First-principles data

Task: estimate the GGA-PBEsol result for Al substituting for Si at the (110) twin boundary in MnP-type NiSi (one solute atom per 0.68 nm²) (remark: not checked against measurements; the fracture surfaces are metastable).
Answer: Rice-Wang embrittlement energy per solute atom, signed negative for embrittlers and positive for cohesion enhancers, solute not redistributed after cleavage 0.28 eV

Task: estimate the r²SCAN result for Ni at the Ir(111)/TiN(111) coincidence interface with Ti-terminated TiN (1 solute per 1.02 nm², 16:13 surface unit cell match, twist angle 13.9°, TiN strain 0.8% and 0.8%) (remark: this method missed its lab check; an idealized interface, with no sites tried inside the TiN; the conductor would break within itself first).
Answer: Rice-Wang strengthening energy per solute atom (positive = strengthening, negative = embrittling), solute remaining on the Ir surface -0.03 eV and ΔW_sep (solute on the Ir fracture surface) 0.00 J/m2

Task: estimate the GGA-PBEsol result for Si-site B at the coincidence heterointerface of CoSi₂(111) (Si termination) with Ru(0001) (0.86 nm² of interface per solute atom, supercell with 7:13 surface cells, rotation angle 5.2°, in-plane strains in Ru of 2% and 2%) (remark: the same calculation in r2SCAN missed its lab check; an idealized interface, with no sites tried inside the Ru; the conductor would break within itself first).
Answer: Δ(2γ_int) per solute atom in the Rice-Wang model, solute on the CoSi₂ fracture surface (negative = embrittling) 0.31 eV

Q: What does r²SCAN give for O at the hcp Ru (213̄1) twin grain boundary (A = 0.93 nm² per solute) (remark: only its sign was checked against measurements; the host has moments that may be an artifact)?
A: The Rice-Wang change in cleavage work per impurity atom (negative when embrittling), impurity at its minimum-energy site on either cleaved surface is -2.35 eV and the change in the Griffith work of interfacial separation due to the solute (most stable site on either fracture surface) is -0.40 J/m2.